Computed values

a mean-field microkinetic model on rev-vdW-DF2 (worse than guessing on published processes) gives thermal ALD of Mo on Mo(111) from Mo(CO)6, then O2 (doses: 10 Pa for 2 s then 100 Pa for 10 s, with 5 s purges) (remark: this model missed its lab check; the model has no sink for the precursor's carbon, so any that stays limits growth; saturation is unsure, as dense layers rebuild the surface; self-limited growth, with solid MoO2 favoured) a net GPC (Mo, 100 °C) of 3.2 atoms/nm². G0W0@ωB97X-D3(BJ)//ωB97X-D3(BJ) gives gaseous NbO(OH)(OiPr)2 (name: hydroxodiisopropoxooxoniobium) (remark: not checked against measurements) a binding energy of occupied level 7, counted from the highest, with levels of like energy grouped of 13.0 eV, a binding energy of occupied level 8, counted from the highest, with levels of like energy grouped of 13.1 eV, a binding energy of occupied level 9, counted from the highest, with levels of like energy grouped of 13.2 eV, a binding energy of occupied level 10, counted from the highest, with levels of like energy grouped of 13.9 eV, a binding energy of occupied level 11, counted from the highest, with levels of like energy grouped of 14.0 eV and a binding energy of occupied level 12, counted from the highest, with levels of like energy grouped of 15.0 eV. r2SCAN predicts that a Ga atom (with a share of the trapped electrons; neighbours O at 1.84, 1.97 and 2.02 Å; nearest metal Zn at 2.33 Å; 2.67 Å from the defect) at interstitial H (charge -1; as a hydroxyl; nearest metals Zn at 2.4 Å, Zn at 2.4 Å, Zn at 2.5 Å, Zn at 2.6 Å and Ga at 2.7 Å) in amorphous Ga-Zn oxide (Ga:Zn = 1:1) (remark: such values missed their lab check; a learned potential made the glass; metals trap two of the electrons; includes a lasting rearrangement of the glass) has a ⁷¹Ga quadrupolar coupling constant C_Q of -32.0 MHz and an asymmetry η_Q of the quadrupole coupling tensor of 0.88. PBEsol on HSE06 geometries gives Ga on Mg's site next to Ga on Mg's site in MgO in Fm-3m (charge -1, spin 1/2, about C2h symmetry, nucleus: Ga with 5 O at 2.13 to 2.44 Å, part of the defect and with the most spin, mean of 2 alike) (remark: this charge is never the stable one) a C_Q(⁶⁹Ga) of 5.46 MHz and a Voronoi spin population of the atom of 0.241 electrons. HSE06 ΔSCF on r2SCAN+rVV10 geometries gives an I atom (in I2Sb; bonded to Sb; one of 2 alike) of the adsorbed product of the step O-H* + SbI3 → O-SbI2* + HI on α-cristobalite SiO2(101) with 4.9 Q³ silanols/nm² (coverage 0.61 per nm²) (remark: its lab check passed, but had no case like this; the product may have lower forms; less sure, as electrons probably drifted into a level that the hole pulls down) an I 3d5/2 binding energy (referenced to the vacuum level of the adsorbate-free surface, calibrated to one measured line) of 625.44 eV. rev-vdW-DF2 predicts that IrCl3 on the (111) surface of iridium precovered with 9.7 oxygen atoms per nm² (1.03 nm² cell) (remark: this method missed its lab check on clean surfaces; the layer rearranges into a higher form than its reference, and a lower one may exist; the search may have missed a lower arrangement of the layer) has a ΔE_ads (negative for stable adsorption) of -2.75 eV. RPBE on r2SCAN+rVV10 geometries gives a shorted capacitor of polar (Pca21) Hf0.5Zr0.5O2 (001) between Ti-ended TiN(111) electrodes (8 cation planes thick, ordered alloy, rock-salt TiN strained to fit the film, abrupt single-domain model, polarization counted from cubic fluorite, with Y in place of all the outermost cations and 1/2 O removed for each outermost cation at its top interface, polarized toward the top interface) (remark: not checked against measurements; the reference film became distorted at an interface) a top-contact Schottky barrier for electrons minus that of the stoichiometric contact of 0.15 eV. r2SCAN+rVV10 with HSE06 band edges predicts that a Ti interstitial (Ti_i) in BiSbTe3 in P2/m, No. 10 (an ordered alloy, with the pure elements as reservoirs) (remark: an unsure finite-size correction; a lower state may be missing; not checked against measurements) has a formation energy (E_F = E_g/2) of -0.31 eV and a most stable charge state with the Fermi level at midgap of 2 e.